Simulation summary

formula & symmetry & case & method & remark & substitution energy [eV] \\
\hline
orthorhombic SrHfO$_{3}$ (strontium hafnium oxide) & Cmcm & barium atom occupying a strontium lattice site (BaSr) (8-fold site), 1 in 8 & PET-OMat-S+D3(BJ) (machine-learned potential) & - & 0.3 \\
rhombohedral Ca$_{3}$WO$_{6}$ (calcium tungsten oxide) & R$\bar{3}$ & bromine atom occupying an oxygen lattice site (BrO) (site 2 of 2), 1 in 24 & r2SCAN & - & 3.6 \\
cubic Laves phase Al$_{2}$La & Fd$\bar{3}$m & gallium atom occupying an aluminum lattice site (GaAl), 1 in 16 & LDA & doubtful: it includes the strain energy of another functional's geometry & -0.2 \\
ferroelectric NbLiO$_{3}$ & R3c & gold atom occupying a lithium lattice site (AuLi), 1 in 8 & HSE06 & - & 5.8 \\
cubic Sc$_{6}$Al$_{2}$O (scandium aluminum oxide) & Fm$\bar{3}$m & nitrogen atom occupying an oxygen lattice site (NO), 1 in 4 & HSE06 & - & 1.7 \\
tetragonal Hf$_{2}$CrSi$_{2}$ (hafnium chromium silicide) & P4/mbm & tungsten atom occupying a chromium lattice site (WCr), 1 in 6 & r2SCAN & - & -0.6 \\
orthorhombic Y-Co-In compound YCo$_{2}$In & Pmma & aluminum atom occupying an indium lattice site (AlIn), 1 in 8 & HSE06 & doubtful: it includes the strain energy of another functional's geometry & 0.1 \\
W2N3 & P63/mmc & P substituting for N (3-fold site), 1 in 24 & r2SCAN+rVV10 & - & -0.1 \\